DFT results

At the GGA-PBEsol level, monoclinic ordered Hf₀.₅Zr₀.₅O₂ [P2₁/c] shows an E − E(Pc) of 65.91 meV/atom.